Calculated properties

r²SCAN ΔSCF on r²SCAN+rVV10 geometries predicts that a surface Ti atom (bonded to 5 O, and to N of the adsorbate; 0.8 Å below the adsorbate-free surface's top heavy atom) beside intact adsorbed aniline on bare (101) surface of anatase TiO2 (coverage 0.86 per nm²) (remark: less sure for a transition metal in a compound) has an initial-state contribution to the Ti 2p3/2 core-level shift relative to the substrate peak of -0.25 eV.
r²SCAN ΔSCF on r²SCAN+rVV10 geometries gives a Ti atom (bonded to 4 O, and to O of the surface) of intact adsorbed Ti(OMe)4 on hydroxylated monoclinic HfO2 (-111) facet with 2.3 terminal OH and 2.3 μ-OH groups per nm² (coverage 0.76 per nm²) (remark: not checked against measurements; a bond of the surface opens; less sure for a transition metal in a compound) an initial-state part of the Ti 2p3/2 shift (relative to Ti bonded to 4 O in gaseous Ti(OMe)4) of 2.08 eV.